DFT results

the Pt3Sn(111)–PtSi(011) interface was studied in r2SCAN+rVV10 (remark: this method failed its lab check), where its W_sep equals 3.02 J/m^2, its work of adhesion (capped at twice the metal surface energy) equals 3.02 J/m^2 and its equilibrium wetting angle θeq equals 40 degrees.
Within r2SCAN+rVV10, P-3m1 Sb2Te(0001) on P6/mmm ScB2(0001) is found to have a W_sep of 1.72 J/m^2, a smallest cross-interface atomic separation of 2.77 Å and a Φ(film) − Φ(substrate) of 0.22 eV.
the TiB2(10-11)/CaMgC2O6(21-34) interface was studied in r2SCAN+rVV10 (remark: this method failed a lab check: work of separation), where its W_sep equals 0.85 J/m^2.
the Ca(001)–rock salt-structured TaN(001) interface was studied in r2SCAN+rVV10 (remark: this method failed its lab check), where its W_sep equals 1.43 J/m^2, its work of adhesion (capped at twice the metal surface energy) equals 1.10 J/m^2 and its equilibrium wetting angle θeq equals 0 degrees.
Within r2SCAN+rVV10, the GeS(100)/PtF4(110) interface is found to have a W_sep of 0.93 J/m^2, a smallest cross-interface atomic separation of 1.91 Å and a potential step due to the interface dipole of -4.15 eV.
the TiH2(101)/MgTe(11-20) interface was studied in r2SCAN+rVV10 (remark: this method failed a lab check: work of separation), where its W_sep equals 0.54 J/m^2.
Within r2SCAN+rVV10, the Pd(110)/RbGeI3(110) interface (remark: this method failed a lab check: work of separation) is found to have a W_sep of 1.90 J/m^2.
Within r2SCAN+rVV10, the Na2PtO2(010)/ThOTe(001) interface is found to have a W_sep of 0.53 J/m^2, a smallest cross-interface atomic separation of 3.06 Å and a potential step due to the interface dipole of -1.04 eV.
Within r2SCAN+rVV10, the Rh2O3(100)/ZnO(11-20) interface is found to have a W_sep of 2.54 J/m^2, a smallest cross-interface atomic separation of 2.00 Å and a potential step due to the interface dipole of 0.00 eV.
Fm-3m PtSn2(110) on F-43m ZnS(110) was studied in r2SCAN+rVV10 (remark: this method failed a lab check: work of separation), where its W_sep equals 0.50 J/m^2.
Pt(111) on La2SiO5(−101) (X1 oxyorthosilicate structure) was studied in r2SCAN+rVV10 (remark: this method failed a lab check: a work of adhesion's change between two substrates), where its W_sep equals 1.16 J/m^2, its work of adhesion (capped at twice the metal surface energy) equals 1.16 J/m^2 and its equilibrium wetting angle θeq equals 117 degrees.
Within r2SCAN+rVV10, W(110) on W2B(101) (CuAl2 structure) is found to have a W_sep of 5.60 J/m^2, a work of adhesion (capped at twice the metal surface energy) of 5.60 J/m^2, an equilibrium wetting angle θeq of 64 degrees and an interfacial distance of 1.95 Å.